HSE06 on r²SCAN+rVV10 geometries predicts that polar o-Hf$_{0.5}$Zr$_{0.5}$O$_2$ with 12.5% of the cations replaced by Tb and 3.12% of the O sites left vacant as compensation (fully relaxed, one Hf$_{14}$Zr$_{14}$Tb$_4$O$_{62}$ SQS, lowest unconstrained polarization switching pathway found for 32 f.u.) (remark: not checked against measurements) has a switching barrier E$_b$ of 71.5 meV per formula unit.
PBEsol on HSE06 geometries predicts that the N$_\text{Ge}$-Ga$_\text{Ge}$ complex in diamond-cubic Ge (at the measured lattice, charge -1, spin 1/2, about C3v symmetry, nucleus: Ge with 1 N at 2.08 Å and 3 Ge at 2.50 Å, with the most spin, mean of 3 alike) (remark: the cell is far too small for this state; sensitive to the k-mesh) has a spin density integrated over the atom's Voronoi cell of 0.052 electrons.
PBEsol on r²SCAN geometries predicts that vacancy-mediated Ir diffusion in TiAl$_3$ in I4/mmm (from substitutional Ir on the Al sublattice plus an Al vacancy, the most stable pair having Ir on an Ti site) (remark: the same calculation in r2SCAN missed its lab check) has a Q at fixed vacancy concentration of 0.99 eV.
r²SCAN+rVV10 gives wurtzite AlN co-doped with Ga (4.17% of cation sites) and Gd (4.17% of cation sites) (fully relaxed Al$_{44}$Ga$_2$Gd$_2$N$_{48}$ supercell, one special quasi-random structure) an average Born effective charge of Al perpendicular to the c axis of 2.55 e, a mean Z*$_{33}$ of Al (3 ∥ c) of 2.70 e, an average Born effective charge of Ga perpendicular to the c axis of 2.57 e, a mean Z*$_{33}$ of Ga (3 ∥ c) of 2.61 e, an average Born effective charge of Gd perpendicular to the c axis of 3.12 e and a mean Z*$_{33}$ of Gd (3 ∥ c) of 3.29 e.
r²SCAN+rVV10 gives the band of the antisymmetric C-H stretch of CH3 bonded to three Mo (one mode per cell) at the reacting site after the step AlMe2(OiPr) → AlMe(OiPr)* + Me* on pristine Mo(110) slab (lateral cell size 1.1 nm²) (remark: such values missed their lab check in r2SCAN+rVV10; the product may have lower forms) a harmonic vibrational wavenumber ν̃ of 2760 cm^-1, a Morse-estimated fundamental ν$_{01}$ of 2617 cm^-1 and an ω$_{harm}$ (D in place of H) of 2035 cm^-1.
LAK on r²SCAN geometries gives an O atom (bonded to 1 In and 2 Ga; 3.72 Å from the defect) at interstitial H (charge +1; as a hydroxyl; nearest metals Ga at 2.3 Å, Ga at 2.4 Å, In at 2.8 Å, Ga at 3.0 Å and Ga at 3.0 Å) in amorphous ternary oxide containing indium and gallium in a mole ratio of 1 to 2 (remark: such values missed their lab check; a learned potential made the glass) a ¹⁷O quadrupole coupling constant (C_Q) of 4.36 MHz.
rev-vdW-DF2 predicts that cyclo[CH(SiI$_2$)CHCHCHCH] adsorbed on Sc/Si-terminated ScSi(010) (axes c < a < b) (remark: some starts fell apart, so it may be short-lived) has a longest C-C bond length in the adsorbate of 1.50 angstrom.
ωB97X-D3(BJ) gives the protolytic cleavage of a ligand from SnCl$_4$ by (CH$_3$)$_3$CNH$_2$ yielding Sn((CH$_3$)$_3$CNH)Cl$_3$ and HCl in the gas phase a length of the first reactant's tin–chlorine bond undergoing reaction of 2.28 angstrom, a BO_Mayer(Sn–Cl) of the reacting bond in reactant 1 of 1.04, a q$_{Hirshfeld}$(Sn) in the first reactant of 0.56 e, a bond distance d(H–N) (reactant 2, reacting bond) of 1.02 angstrom and a H-N Mayer BO (reacting bond, reactant 2) of 0.99.